Simulation summary

With DFT-HSE06, we obtain for BaSrMgLaTe4 (P2/m) a near-Fermi-level density of states (DOS, window half-width ≈ 0.2 eV) of 0.338 states/eV per atom, an arithmetic mean of the Voigt and Reuss shear moduli of 21.51 GPa, a Young's modulus E in the Hill approximation of 54.94 GPa, a Poisson's ratio (Hill) of 0.277, a longitudinal wave speed cL in a polycrystal of 3.604 km/s and a vt (polycrystal) of 2.001 km/s.